Calculated properties

* bare w-ZnO(10-10), surface Zn atom (bonded to 3 O, and to Si of the adsorbate; 0.3 Å above the adsorbate-free surface's top heavy atom) beside the adsorbed product of the step SiCl3* → SiCl2* + Cl* (earlier: Si2Cl6 dissociates at its bond to SiCl3; SiCl3 = trichlorosilyl), areal coverage of 0.75 per square nanometer: r2SCAN ΔSCF on r2SCAN+rVV10 geometries (remark: its lab check passed, but had no case like this; the product may have lower forms) Zn 2p3/2 core-level shift with respect to the substrate line 0.50 eV, initial-state term of ΔEB(Zn 2p3/2) relative to the substrate line 0.86 eV, screening component of the substrate-referenced zinc 2p3/2 binding-energy shift -0.36 eV